{"compound": "hexagonal Ti2Si", "space_group": "P-62m", "method": "r2SCAN", "energy of the cheapest swap of two unlike atoms [eV]": 3.49}